Computed values

NaSrNpBr6 in P-31c
functional: r2SCAN+rVV10
magnetic moment at the Np site: 3.76 μ_B

Au₄Pd₄Mn in I4/mmm
functional: r²SCAN
magnetic moment at the Mn site: 4.26 μ_B
magnetic moment at the Pd site: 0.06 μ_B

Cu₂NiTi₃P₆O₂₄ in P1
functional: r2SCAN+U
magnetic moment at the Ni site: -1.72 μ_B

MnNi4Pt4 in I4/mmm
functional: r²SCAN
magnetic moment at the Mn site: 3.69 μ_B
magnetic moment at the Ni site: 0.91 μ_B
magnetic moment at the Pt site: 0.30 μ_B

La2Zr3Sn4 in P21/c
functional: r²SCAN
magnetic moment at the La site: 0.09 μ_B

IrEu₃O₇ in Cmcm
functional: r²SCAN
magnetic moment at the Ir site: -0.90 μ_B

RbFeTc2O8 in P-3m1
functional: r2SCAN+U
magnetic moment at the Fe site: 3.46 μ_B
magnetic moment at the Tc site: -0.19 μ_B

EuSrI₄ in P2/m
functional: r2SCAN+rVV10
magnetic moment at the Eu site: 6.93 μ_B

UCr₂Ag₂Se₆ in C2/m
functional: r²SCAN
magnetic moment at the Cr site: 3.08 μ_B
magnetic moment at the U site: 1.94 μ_B

Cd₄ScLi₃ in P4/mmm
functional: r²SCAN
magnetic moment at the Sc site: 0.27 μ_B

LaCaGe in P6̄2m
functional: r²SCAN
magnetic moment at the Ca site: 0.12 μ_B
magnetic moment at the La site: 0.28 μ_B

Mo₄EuRb₅O₁₆ in P2/m
functional: r²SCAN
magnetic moment at the Eu site: 5.96 μ_B

MgAg₆F₁₂ in R3̄
functional: r²SCAN
magnetic moment at the Ag site: 0.42 μ_B

FeMnCl₄ in C2/m
functional: r2SCAN+U+rVV10
magnetic moment at the Mn site: 4.49 μ_B
magnetic moment at the Fe site: -3.63 μ_B

AlEuBa₂O₅ in P2₁
functional: r²SCAN
magnetic moment at the Eu site: 5.91 μ_B

Np₃P₄ in I4̄3d
functional: r²SCAN
magnetic moment at the Np site: 3.02 μ_B
magnetic moment at the P site: -0.20 μ_B

GaAg₂Ba₆ in Fmmm
functional: r2SCAN+rVV10
magnetic moment at the Ga site: 0.09 μ_B

Cu₃CeCl₈ in C2/m
functional: r2SCAN+rVV10
magnetic moment at the Ce site: -0.68 μ_B

LiVO₄C in P2₁/c
functional: r2SCAN+U
magnetic moment at the V site: 1.53 μ_B

Sr2EuMoO6 in C2/m
functional: r²SCAN
magnetic moment at the Eu site: 6.29 μ_B
magnetic moment at the Mo site: 0.30 μ_B

MgZn2-type Fe₂Sc
functional: r²SCAN
magnetic moment at the Sc site: -0.73 μ_B

AgRhPuO6 in C2/c
functional: r²SCAN
magnetic moment at the Ag site: 0.05 μ_B
magnetic moment at the Pu site: 1.32 μ_B

MoTaCrO₆ in C2/c
functional: r2SCAN+U
magnetic moment at the Cr site: 2.43 μ_B
magnetic moment at the Ta site: 0.03 μ_B
magnetic moment at the Mo site: 1.20 μ_B

RuNi₂Sr₆O₁₂ in C2/m
functional: r2SCAN+U
magnetic moment at the Ni site: 1.07 μ_B
magnetic moment at the Ru site: 1.31 μ_B